amorphous indium gallium zinc oxide with an atomic ratio of In:Ga:Zn = 1:3:2, O atom (neighbours Ga at 1.85 Å (which has 4 O), Zn at 1.99 Å (4 O), In at 2.10 Å (5 O); 2.66 Å from the defect) at an O vacancy (charge 0; the missing O was bonded to 1 In, 1 Ga and 2 Zn; nearest metals Ga at 1.5 Å, Zn at 1.5 Å, Zn at 2.3 Å, In at 2.7 Å and Ga at 3.4 Å); HSE06 ΔSCF on r2SCAN geometries (remark: not checked against measurements; a learned potential made the glass); O 1s core-level binding energy shift relative to the O average in the defect-free film -0.10 eV
amorphous indium gallium zinc oxide with an atomic ratio of In:Ga:Zn = 4:2:3, O atom (neighbours In at 2.05 Å (which has 5 O), In at 2.10 Å (5 O), In at 2.11 Å (6 O)), undefected host, quenched structure no. 2; LAK ΔSCF on r2SCAN geometries (remark: not checked against measurements; a learned potential made the glass); O 1s core-level binding energy shift relative to the O average in the defect-free film -0.36 eV
amorphous indium gallium zinc oxide with an atomic ratio of In:Ga:Zn = 2:2:1, O atom (of a hydroxyl; neighbours Zn at 1.99 Å (which has 4 O), In at 2.26 Å (6 O), In at 2.47 Å (4 O); H at 0.969 Å; 0.97 Å from the defect) at interstitial H (charge -1; as a hydroxyl; nearest metals Zn at 2.2 Å, In at 2.5 Å, In at 2.6 Å, Ga at 2.7 Å and Zn at 2.7 Å); HSE06 ΔSCF on r2SCAN geometries (remark: a learned potential made the glass; metals trap two of the electrons, and in HSE06 such forms are almost never as stable as charge +1; includes a lasting rearrangement of the glass; without the cell's charged background, about 0.2 eV higher per unit of positive charge); O 1s core-level binding energy shift relative to the O average in the defect-free film 1.76 eV
amorphous InGaZnO4 of low density (4.75 g/cm³), O atom (neighbours Ga at 1.82 Å (which has 4 O), Ga at 1.83 Å (4 O); 3.11 Å from the defect) at an O vacancy (charge 0; the missing O was bonded to 2 In, 1 Ga and 1 Zn; nearest metals Ga at 2.0 Å, Zn at 2.5 Å, In at 2.6 Å, In at 2.9 Å and Zn at 3.3 Å); r2SCAN ΔSCF (remark: not checked against measurements; a learned potential made the glass); O 1s core-level binding energy shift relative to the O average in the defect-free film -0.45 eV
bare Mo(110), O atom (bonded to C and Al, and to 2 Mo of the surface) of intact adsorbed AlMe2(OiPr), coverage 0.89 per nm²; RPBE ΔSCF on r2SCAN+rVV10 geometries (remark: not checked against measurements; at best metastable, as a reacted form is lower); core-level O 1s binding-energy shift (relative to O bonded to C and Al in gaseous AlMe2(OiPr), after adding the adsorbate-free surface's work function) -0.19 eV
hydroxylated monoclinic HfO2(-111), with 2.3 terminal OH and 2.3 bridging OH per nm², O atom (bonded to 2 H, and to Hf of the surface; donating an H bond to O) of intact adsorbed H2O, coverage 0.76 per nm²; PBEsol ΔSCF on r2SCAN+rVV10 geometries (remark: not checked against measurements); O 1s CLS relative to O coordinated to 2 H in an isolated H<sub>2</sub>O molecule -1.55 eV
(101) surface of α-cristobalite SiO<sub>2</sub> with a single-silanol density of 4.9 nm⁻², O atom (in C2H7OSi; bonded to H and Si; accepting an H bond from O, donating an H bond to O) of the adsorbed product of the step O-SiMe2(NMe2)* + H2O → O-SiMe2(OH)* + HNMe2 (earlier: SiMe2(NMe2)2 binds at O-H and loses NMe2 as HNMe2), surface coverage 0.61 nm⁻²; PBEsol ΔSCF on r2SCAN+rVV10 geometries (remark: not checked against measurements; the product may have lower forms); O 1s CLS relative to O coordinated to 2 H in an isolated H<sub>2</sub>O molecule -1.86 eV
HfO<sub>2</sub> on (001) Si with a nitrided SiO<sub>2</sub> IL, mean line of the regular O atoms inside the amorphous HfO2 in a stack; PBEsol ΔSCF on HSE06 geometries (remark: one small model of the interface; includes this model's interface dipole); O 1s binding energy minus its mean inside the amorphous SiO<sub>2</sub> on the top side of the channel -1.13 eV
amorphous In<sub>2</sub>O<sub>3</sub>, O atom (neighbours In at 2.07 Å (which has 4 O), In at 2.11 Å (5 O), In at 2.16 Å (6 O); 2.58 Å from the defect) at an O vacancy (charge 0; the missing O was bonded to 3 In; nearest metals In at 1.7 Å, In at 2.1 Å, In at 2.3 Å, In at 3.3 Å and In at 4.0 Å); LAK ΔSCF on r2SCAN geometries (remark: not checked against measurements; a learned potential made the glass; the structure isn't a minimum in HSE06; it may ionize in a larger cell); O 1s core-level binding energy shift relative to the O average in the defect-free film -0.18 eV
SiO2 on Si(001) under 1.5% biaxial tension, O atom (bonded to 2 Si at 1.63 to 1.68 Å with an angle of 121°; 3.3 Å from the defect's centre; 0.5 Å into the Si from the interface) at a Si dangling bond (backed by three Si, a model of the Pb1 centre) (charge 0; spin moment 1 μB; 1.1 Å into the Si from the interface) in a stack; PBEsol ΔSCF on HSE06 geometries (remark: atoms' shifts narrowly missed their lab check; one small model of the interface; the mean of any spin-split line; includes this model's interface dipole); oxygen 1s binding energy minus its average over the interior of the amorphous SiO<sub>2</sub> lacking the defect -1.56 eV
amorphous Ga<sub>2</sub>O<sub>3</sub>, O atom (neighbours Ga at 1.90 Å (which has 4 O), Ga at 1.91 Å (4 O), Ga at 1.96 Å (5 O); 2.48 Å from the defect) at an O vacancy (charge +2; the missing O was bonded to 3 Ga; nearest metals Ga at 2.3 Å, Ga at 2.4 Å, Ga at 2.7 Å, Ga at 3.0 Å and Ga at 3.3 Å); r2SCAN ΔSCF (remark: not checked against measurements; a learned potential made the glass; without the cell's charged background, about 0.2 eV higher per unit of positive charge); O 1s core-level binding energy shift relative to the O average in the defect-free film 0.53 eV
hexagonal lanthana, aluminum at the lanthanum position, charge 0, atom: O with 1 Al at 1.79 Å and 3 La at 2.54 to 2.65 Å, 1.8 Å from the defect; PBEsol ΔSCF on r2SCAN geometries (remark: such values missed their lab check); O 1s XPS chemical shift vs. the equivalent site in the defect-free crystal 0.31 eV; O 1s core-level binding energy shift relative to the average over O sites in the perfect crystal 0.44 eV
tetragonal STO (space group No. 140), vacant titanium site, charge -4, atom: O with 1 Ti at 1.78 Å and 4 Sr at 2.58 to 2.66 Å, 2.1 Å from the defect; r2SCAN ΔSCF (remark: such values missed their lab check); O 1s XPS chemical shift vs. the equivalent site in the defect-free crystal -0.52 eV; O 1s core-level binding energy shift relative to the average over O sites in the perfect crystal -0.52 eV; initial-state O 1s binding-energy shift with respect to the corresponding site in the pristine crystal -0.57 eV; screening contribution to the O 1s binding-energy shift with respect to the corresponding site in the pristine crystal 0.05 eV
Al<sub>2</sub>O<sub>3</sub>/cation-terminated In<sub>0.5</sub>Ga<sub>0.5</sub>As(001), O atom (bonded to 3 Al at 1.77 to 1.92 Å; 5.5 Å from the defect's centre; 5.2 Å into the amorphous Al2O3 from the interface) at an O vacancy (charge 0; 5.8 Å into the amorphous Al2O3 from the interface) in a stack; HSE06 ΔSCF (remark: atoms' shifts narrowly missed their lab check; one small model of the interface; the alloy is an ordered stand-in; not converged with the cell's size); oxygen 1s binding energy minus its average over the interior of the amorphous Al<sub>2</sub>O<sub>3</sub> lacking the defect 0.01 eV
Al<sub>2</sub>O<sub>3</sub>/GaN(0001) interface, O atom (bonded to 1 H at 0.97 Å and 2 Al at 1.85 to 2.05 Å; bonded to the added H; 3.9 Å into the amorphous Al2O3 from the interface at the N face (000-1) of GaN) at interstitial H (charge +1; 3.5 Å into the amorphous Al2O3 from the interface at the N face (000-1) of GaN) in a stack; HSE06 ΔSCF (remark: atoms' shifts narrowly missed their lab check; one small model of the interface; the glass has partly ordered; includes a wider rearrangement of the stack); defect-induced shift in the O 1s binding energy of the same atom 1.75 eV
amorphous indium gallium zinc oxide with an atomic ratio of In:Ga:Zn = 10:1:1, O atom (of a hydroxyl; neighbours In at 2.15 Å (which has 5 O), In at 2.17 Å (6 O), In at 2.35 Å (5 O); H at 0.986 Å; 0.99 Å from the defect) at interstitial H (charge -1; as a hydroxyl; nearest metals In at 2.4 Å, In at 2.5 Å, In at 2.6 Å, In at 2.7 Å and In at 2.9 Å); r2SCAN ΔSCF (remark: a learned potential made the glass; the structure isn't a minimum in HSE06; it may ionize in a larger cell; metals trap two of the electrons, and in HSE06 such forms are almost never as stable as charge +1; includes a lasting rearrangement of the glass; without the cell's charged background, about 0.2 eV higher per unit of positive charge); O 1s core-level binding energy shift relative to the O average in the defect-free film 1.56 eV
Al2O3 on Al0.25Ga0.75N(0001), O atom (bonded to 3 Al at 1.72 to 1.93 Å; 3.0 Å from the defect's centre; 5.4 Å into the amorphous Al2O3 from the interface at the Ga face (0001) of Al0.25Ga0.75N) at an O vacancy (charge +2; 4.8 Å into the amorphous Al2O3 from the interface at the Ga face (0001) of Al0.25Ga0.75N) in a stack; r2SCAN ΔSCF on HSE06 geometries (remark: atoms' shifts narrowly missed their lab check; one small model of the interface; the glass has partly ordered; includes a wider rearrangement of the stack); oxygen 1s binding energy minus its average over the interior of the amorphous Al<sub>2</sub>O<sub>3</sub> lacking the defect 1.70 eV
amorphous Al<sub>2</sub>O<sub>3</sub> film on amorphous InGa<sub>3</sub>Zn<sub>2</sub>O<sub>8</sub>, O atom (bonded to 2 Al at 1.70 to 1.81 Å with an angle of 156°; 4.7 Å from the defect's centre; 3.7 Å into the amorphous Al2O3 from the interface) at an O vacancy (charge 0; 5.2 Å into the amorphous Al2O3 from the interface) in a stack; HSE06 ΔSCF (remark: atoms' shifts narrowly missed their lab check; one small model of the interface); defect-induced shift in the O 1s binding energy of the same atom -0.02 eV
orthorhombic HfO2(100) on amorphous SiO2, O atom (bonded to 2 Si at 1.60 to 1.61 Å with an angle of 151°; 5.5 Å from the defect's centre; 3.6 Å into the amorphous SiO2 from the interface) at interstitial O (charge 0; 6.2 Å into the amorphous SiO2 from the interface) in a stack; HSE06 ΔSCF (remark: atoms' shifts narrowly missed their lab check; one small model of the interface); defect-induced shift in the O 1s binding energy of the same atom 0.02 eV
pristine MgO(100), O atom (bonded to H and C, and to Mg of the surface; donating an H bond to O) of intact adsorbed EtOH, surface coverage 0.71 nm⁻²; r2SCAN ΔSCF on r2SCAN+rVV10 geometries (remark: not checked against measurements); core-level O 1s binding-energy shift (relative to O bonded to H and C in gaseous EtOH) -1.44 eV; initial-state part of the O 1s shift (relative to O bonded to H and C in gaseous EtOH) 0.14 eV; final-state (screening) part of the O 1s shift (relative to O bonded to H and C in gaseous EtOH) -1.58 eV
amorphous indium gallium zinc oxide with an atomic ratio of In:Ga:Zn = 5:1:3, O atom (neighbours Zn at 1.96 Å (which has 4 O), In at 2.17 Å (6 O), In at 2.26 Å (6 O), In at 2.28 Å (6 O)), undefected host, quenched structure no. 1; HSE06 ΔSCF on r2SCAN geometries (remark: not checked against measurements; a learned potential made the glass); O 1s core-level binding energy shift relative to the O average in the defect-free film -0.02 eV
(100)-oriented orthorhombic Hf<sub>0.5</sub>Zr<sub>0.5</sub>O<sub>2</sub> on amorphous SiO<sub>2</sub>, O atom (bonded to 1 Si at 1.69 Å, 1 Zr at 2.20 Å and 1 Hf at 2.48 Å; 2.0 Å from the defect's centre; 0.1 Å into the amorphous SiO2 from the interface) at an O vacancy (charge +2; 1.8 Å into the orthorhombic Hf0.5Zr0.5O2 from the interface) in a stack; HSE06 ΔSCF (remark: atoms' shifts narrowly missed their lab check; one small model of the interface; the alloy is an ordered stand-in; includes this model's interface dipole); core-level O 1s binding-energy shift (relative to the mean line inside the orthorhombic Hf0.5Zr0.5O2 without the defect) 0.99 eV
monoclinic zirconium dioxide (space group No. 14), fluorine at the oxygen position, charge +1, on the O site with 3 Zr at 2.05 to 2.16 Å, atom: O with 4 Zr at 2.12 to 2.30 Å, 4.3 Å from the defect; HSE06 ΔSCF on r2SCAN geometries (remark: such values missed their lab check); O 1s XPS chemical shift vs. the equivalent site in the defect-free crystal 0.41 eV; O 1s core-level binding energy shift relative to the average over O sites in the perfect crystal 0.66 eV
Si4O5N2 on Si(001), O atom (bonded to 2 Si at 1.61 to 1.65 Å with an angle of 140°; 3.2 Å from the defect's centre; 0.5 Å into the amorphous Si4O5N2 from the interface) at interstitial H (charge -1; 0.7 Å into the Si from the interface) in a stack; r2SCAN ΔSCF on HSE06 geometries (remark: atoms' shifts narrowly missed their lab check; one small model of the interface); defect-induced shift in the O 1s binding energy of the same atom -0.41 eV